{"formula": "monoclinic AgGeSbO5", "sg": "C2/c, no. 15", "xc": "r²SCAN", "static relative permittivity": 10}
{"formula": "Li6CoCl8", "sg": "Fm-3m", "xc": "r2SCAN+U", "root-mean-square displacement of Li along one axis at 0 K [Å]": 0.106, "root-mean-square displacement of Co along one axis at 0 K [Å]": 0.049, "root-mean-square displacement of Cl along one axis at 0 K [Å]": 0.059}
{"formula": "rhombohedral Y3In3ZrTe8", "sg": "R-3m, no. 166", "case": "at 300 K", "xc": "r2SCAN+rVV10", "remark": "metallic, and in good metals electrons carry most of the heat; the lattice part leaves out scattering by electrons, so may be too high", "lattice thermal conductivity [W/(m·K)]": 1.1, "κ_lat without phonon-isotope scattering [W/(m·K)]": 1.1, "lattice thermal conductivity at a grain size of 100 nm [W/(m·K)]": 0.92, "thermal diffusivity due to phonons [mm²/s]": 0.92, "ρc_v [MJ/(m³ K)]": 1.20, "anharmonic phonon linewidth as a percentage of phonon frequency (weighted by heat capacity)": 2.6}
{"formula": "monoclinic TaNbO5", "sg": "Cc, no. 9", "case": "holes", "xc": "r2SCAN + SOC", "Seebeck coefficient at room temperature and a carrier concentration of 1e+18 cm⁻³ [μV/K]": 660, "Seebeck coefficient at room temperature and a carrier concentration of 1e+19 cm⁻³ [μV/K]": 462, "Seebeck coefficient at room temperature and a carrier concentration of 1e+20 cm⁻³ [μV/K]": 273, "Seebeck coefficient at room temperature and a carrier concentration of 1e+21 cm⁻³ [μV/K]": 124}
{"formula": "BaCu2Si2O7", "sg": "Pnma", "case": "at 600 K", "xc": "r²SCAN", "lattice thermal conductivity along the a axis within a single 100 nm grain [W/(m·K)]": 1.3, "intragranular κ_lat along the b axis (grain size 100 nm) [W/(m·K)]": 2.1, "c-axis κph within one 100 nm crystallite [W/(m·K)]": 2.0}
{"formula": "monoclinic TlNbOBr4", "sg": "C2, no. 5", "xc": "r2SCAN + SOC", "undoped Seebeck coefficient α at 600 K (scattering rate ∝ DOS) [μV/K]": 670, "undoped Seebeck coefficient α at 900 K (scattering rate ∝ DOS) [μV/K]": 399}
{"formula": "monoclinic BaIn2P2", "sg": "P2_1/m, no. 11", "xc": "HSE06 + SOC", "intrinsic electrical conductivity in the most conductive direction divided by the relaxation time at 600 K [×10¹⁸ per Ω m s]": 0.00090, "intrinsic electrical conductivity in the most conductive direction divided by the relaxation time at 900 K [×10¹⁸ per Ω m s]": 0.035, "undoped electrical conductivity normalised by relaxation time τ (second principal axis, 600 K) [×10¹⁸ per Ω m s]": 0.00044, "undoped electrical conductivity normalised by relaxation time τ (second principal axis, 900 K) [×10¹⁸ per Ω m s]": 0.015, "undoped conductivity-to-relaxation-time ratio in the third most conductive principal direction at 600 K [×10¹⁸ per Ω m s]": 0.00011, "undoped conductivity-to-relaxation-time ratio in the third most conductive principal direction at 900 K [×10¹⁸ per Ω m s]": 0.0041}
{"formula": "tetragonal SrCuPS4", "sg": "I-4, no. 82", "xc": "r2SCAN and r2SCAN+rVV10", "remark": "signs depend on the cell's orientation", "r51^el [pm/V]": 5.36, "r13^el [pm/V]": 4.59, "r41^el [pm/V]": 2.07, "r63^el [pm/V]": 1.78}
{"formula": "monoclinic Rb2Se2O7", "sg": "C2/c, no. 15", "xc": "r²SCAN", "phonon free energy at 50 K [meV atom⁻¹]": 62, "phonon free energy at 100 K [meV atom⁻¹]": 58, "phonon free energy at 200 K [meV atom⁻¹]": 41, "phonon free energy at 298 K [meV atom⁻¹]": 15, "phonon free energy at 600 K [meV atom⁻¹]": -100, "phonon free energy at 1000 K [meV atom⁻¹]": -306}
{"formula": "tetragonal Zn2CoO4", "sg": "P4_122, no. 91", "case": "at 300 K", "xc": "r2SCAN+U", "lattice thermal conductivity along the a axis within a single 100 nm grain [W/(m·K)]": 5.2, "intragranular κ_lat along the b axis (grain size 100 nm) [W/(m·K)]": 5.2, "c-axis κph within one 100 nm crystallite [W/(m·K)]": 5.6}
{"formula": "rhombohedral Na2HfCl6", "sg": "R-3, no. 148", "case": "at 300 K", "xc": "r2SCAN+rVV10", "median phonon group velocity (heat-carrying modes, minimum-κ direction) [km/s]": 1.0, "median relaxation time of heat-carrying phonons along the lowest-κ direction [ps]": 9.4}
{"formula": "AgPtO2", "sg": "P2/m", "case": "at 300 K", "xc": "r²SCAN", "cubic anharmonicity of the forces at classical thermal amplitudes as a percentage of the harmonic term": 14, "percent of heat-carrying phonon scattering due to four-phonon processes": 19, "percentage contribution of tunneling to thermal conductivity": 1}
{"formula": "orthorhombic SiP", "xc": "r2SCAN and r2SCAN+rVV10", "max. polar LO freq. [cm-1]": 553}
{"formula": "BaAu2P4", "sg": "Fddd", "case": "at 600 K", "xc": "r²SCAN", "median phonon group velocity (heat-carrying modes, minimum-κ direction) [km/s]": 1.2, "median relaxation time of heat-carrying phonons along the lowest-κ direction [ps]": 9.1}
{"formula": "orthorhombic YPd2Si", "sg": "Pnma, no. 62", "xc": "r²SCAN", "intrinsic resistivity at 300 K [uOhm cm]": 64}
{"formula": "skutterudite Sn3Ir2Se3", "sg": "R-3, no. 148", "case": "at 300 K", "xc": "r²SCAN", "frequency below which phonons contribute 50% of κL in 100 nm grains [cm-1]": 50, "frequency below which phonons contribute 90% of κL in 100 nm grains [cm-1]": 100}